{"compound": "Na3CeHo2S6", "space_group": "C2/m", "method": "r2SCAN meta-GGA", "me* (DOS) [mₑ]": 1.7, "conduction band effective density of states Nc at 300 K [cm⁻³]": 5.4e+19, "E(next same-spin CB) − E(lowest CB) [eV]": 0.09, "density of states effective mass of holes [mₑ]": 23, "effective density of states in the valence band at 300 K [cm⁻³]": 2.9e+21, "splitting between the top valence band and the next same-spin band [eV]": 1.99}
{"compound": "C6H6Au2N4Sn", "space_group": "C2/c", "method": "r²SCAN+rVV10", "gold 5d occupation number per atom": 9.5, "centroid of the occupied Au 5d PDOS (E_VBM = 0) [eV]": -3.18, "tin 5s occupation number per atom": 1.0, "centroid of the occupied Sn 5s PDOS (E_VBM = 0) [eV]": -7.19, "tin 5p occupation number per atom": 1.3, "centroid of the occupied Sn 5p PDOS (E_VBM = 0) [eV]": -4.84}